Ag1 Sn2 (space group Fm3̄m); DFT-r2SCAN; ρ_calc: 7.503 g cm⁻³; average nearest-neighbor distance: 2.917 Å; cell length a: 6.736 Å; average of the 8 shortest interatomic distances from the Ag site: 2.917 Å